Calculated properties

wurtzite GaN (space group P63mc), Mn on Ga's site next to a vacancy of N, charge +2, spin 3/2, about Cs symmetry, nucleus: Ga with 4 N at 1.93 to 1.99 Å, 3.17 Å from the atom with the most spin, mean of 2 alike
functional: DD-PBE0 on HSE06 geometries
remark: may be spin-contaminated; the isotropic part lacks core polarization
A_iso(⁶⁹Ga): 22.0 MHz
dipolar hyperfine coupling T(⁶⁹Ga) (A∥ = A_iso + 2T): 1.58 MHz

amorphous In2O3, O atom (bonded to 4 In at 2.11 to 2.25 Å), defect-free, quenched sample 6
functional: LAK on r2SCAN geometries
remark: such values missed their lab check; a learned potential made the glass
NQCC C_Q for ¹⁷O: 1.97 MHz

otherwise clean AlSb(110) surface, reaction CH3* → CH3(g) (desorption of a radical) at a surface Al atom, a neighbouring Sb bears nothing, 1.61 nm² cell
functional: rev-vdW-DF2//r2SCAN+rVV10
remark: not checked against measurements
energy cost of desorption: 1.83 eV

α-quartz SiO2 (space group P3221), Cd on Si's site, charge -1, spin 1/2, about C1 symmetry, nucleus: Si with 4 O at 1.60 to 1.62 Å, 3.51 Å from the atom with the most spin
functional: HSE
remark: the isotropic part lacks core polarization
²⁹Si A-tensor principal component of least magnitude: 1.24 MHz
²⁹Si hyperfine parameter A_2 (principal values ordered by magnitude): 2.36 MHz
²⁹Si A-tensor eigenvalue of greatest magnitude: 2.53 MHz

AlAs (space group F-43m), recoiling As atom, bonded to 4 Al, 144-atom cell at 0 K, kicked about 3° off [100], 52° from pointing at a bonded neighbour, on a line that passes 1.9 Å from the Al atom 4.3 Å ahead
functional: r2SCAN molecular dynamics
remark: not checked against measurements
stored energy of the relaxed damage for a recoil energy of 13.1 eV: 5.72 eV
stored energy of the relaxed damage for a recoil energy of 14.3 eV: 7.82 eV

the gas-phase dissociative ionization e⁻ + AlBr3(py) → AlBr2(py)⁺ + Br + 2 e⁻, py: pyridine
functional: CCSD(T)//ωB97X-D3(BJ)
remark: not checked against measurements
thermodynamic threshold energy at 0 K: 10.04 eV

rutile SnO2 (space group P42/mnm), In on Sn's site next to In on Sn's site, charge -1, spin 1/2, about Cs symmetry, nucleus: Sn with 6 O at 2.05 to 2.08 Å, 4.76 Å from the atom with the most spin, mean of 2 alike
functional: HSE
remark: the isotropic part lacks core polarization
isotropic ¹¹⁹Sn hyperfine coupling constant A_iso: 15.4 MHz
¹¹⁹Sn dipolar hyperfine coupling T (A∥ = a_iso + 2T): -0.96 MHz

monoclinic HfO2 (space group P21/c), Lu on Hf's site next to Ta on Hf's site, in its lowest form at each charge
functional: HSEsol
remark: its two charges lie on unlike sites or axes; not checked against measurements
acceptor ionization energy (0/-1): 4.84 eV
rate of change with pressure of E_T − E_V for the (0/-1) level: 23 meV/GPa
∂(E_CBM − ε(0/-1))/∂P: -12 meV/GPa

zinc-blende GaAs (space group F-43m), Se_As-V_As, in the lowest form on its migration path
functional: GGA-PBEsol
remark: the pair may not be bound; a rival form or path lies close; the same calculation in r2SCAN missed its lab check
defect relaxation volume in charge state +2 at E_F = E_VBM: -3.9 Å³
relaxation volume in charge state +2 with the Fermi level at the conduction band minimum: 30.4 Å³

Ge4SeS3 (space group P-1), point defect O_i, an ordered alloy
functional: DD-RSH-CAM
remark: a further charge may be stable; a lower state may be missing; this method missed its lab check
most positive stable charge state: 0.00 e
q_min (lowest stable charge state): -2 e

wurtzite ZnO (space group P63mc), Ga_Zn-V_Zn, net spin 2 μB at charge +1 and 1 μB at charge 0
functional: HISS
mass-weighted displacement ΔQ between charge states +1 and 0: 2.77 amu^½ Å
maximum displacement of any atom between the q = +1 and q = 0 geometries: 0.19 angstrom

Ru(Me-amd)2(CO)2 adsorbed on Ru(0001) precovered with 15.7 Zn per nm², 1.59 nm² cell, Me-amd: N,N'-dimethylacetamidinate
functional: r2SCAN+rVV10//rev-vdW-DF2
remark: the same calculation in rev-vdW-DF2 missed its lab check on clean surfaces
chemisorption or physisorption energy (negative if bound): -0.77 eV